{"formula": "Sc₂Ga₃AlN₆ (scandium gallium aluminum nitride)", "sg": "Cm, No. 8", "xc": "AM05", "hole mass (harmonic mean over directions) [m_e]": 0.747}
{"formula": "ScAlN₂ (scandium aluminum nitride)", "sg": "R3̄m, No. 166", "case": "(101̄0)-oriented surface, d_slab = 5.3 Å", "xc": "PBE", "electron affinity [eV]": 3.9}
{"formula": "CuSnO₂ (copper tin oxide)", "sg": "P4mm, No. 99", "case": "sheet, 4-layer stack", "xc": "PBE+D3(BJ)", "mean distance to the nearest neighbour [Å]": 2.027, "height between the outermost atoms [Å]": 14.46, "mean spacing of the layers [Å]": 4.305}
{"formula": "Be-Ni compound Be₃Ni", "sg": "I4/mmm, No. 139", "case": "(1 0 0)-oriented surface, d_slab = 6.3 Å", "xc": "PBEsol", "mean distance to the nearest neighbour [Å]": 2.166, "distance between the film's outermost nuclei [Å]": 4.617, "shortest distance between two atoms [Å]": 2.148}
{"formula": "Pb₂SnSe₃ (lead tin selenide)", "sg": "P3̄m1, No. 164", "case": "(112̄0)-oriented surface, d_slab = 6.4 Å", "xc": "LDA", "work function [eV]": 4.3}
{"formula": "delafossite AgInO₂", "sg": "R3̄m, No. 166", "case": "(112̄0)-oriented surface, d_slab = 9.9 Å", "xc": "PET-OMat-S (machine-learned potential)", "surface energy [J/m²]": 0.8}
{"formula": "W₂MoReSe₈ (tungsten molybdenum rhenium selenide)", "sg": "Pmm2, No. 25", "case": "P_Se (site 1 of 4), 1-in-16 replacement", "xc": "r²SCAN+D3(BJ)", "remark": "doubtful: the cells may differ in a second way, such as a distortion that only some of them made, so their differences needn't come from the stated change", "substitution energy [eV]": 0.8}
{"formula": "Pb₄Hf₃ZrO₁₂ (lead hafnium zirconium oxide)", "sg": "I4mm, No. 107", "xc": "PBEsol", "hole mass (harmonic mean over directions) [m_e]": 0.551}
{"formula": "AsP₂N₅", "sg": "Cm, No. 8", "xc": "AM05", "electron effective mass [electron masses]": 0.81}
{"formula": "Li₂CdSiO₄", "sg": "Pmn2₁, No. 31", "xc": "PBEsol", "bulk modulus [GPa]": 86}
{"formula": "TiPdSi₂ (titanium palladium silicide)", "sg": "Pmc2₁, No. 26", "case": "(0 1 0)-oriented surface, d_slab = 4.8 Å", "xc": "r2SCAN", "surface energy [J/m²]": 1.3}
{"formula": "NiZnSn2", "case": "(10-10) film, about 7 Å thick", "xc": "PBE", "density of states within about 0.2 eV of the Fermi level [states/eV per atom]": 0.559}
{"formula": "vacancy-ordered double perovskite Rb2PtCl6", "sg": "Fm-3m", "xc": "PBEsol0", "remark": "doubtful", "theoretical widest gap near the Fermi level [eV]": 3.976}
{"formula": "Ru₂ZnGe (ruthenium zinc germanide)", "sg": "P4/mmm, No. 123", "case": "(1 1 0)-oriented surface, d_slab = 6.3 Å", "xc": "r2SCAN", "mean distance to the nearest neighbour [Å]": 2.542, "distance between the film's outermost nuclei [Å]": 4.410, "shortest distance between two atoms [Å]": 2.491}
{"formula": "HfTa₂C₃ (hafnium tantalum carbide)", "sg": "I4/mmm, No. 139", "case": "(0 0 1)-oriented surface, d_slab = 6.7 Å", "xc": "rev-vdW-DF2", "remark": "doubtful: it includes the strain energy of another functional's geometry", "surface energy [J/m²]": 2.0}
{"formula": "Ni2GeSi", "sg": "Pmn21", "case": "(100) surface, 8.5 Å film", "xc": "PET-OMat-S (machine-learned potential)", "surface energy [J/m²]": 1.5}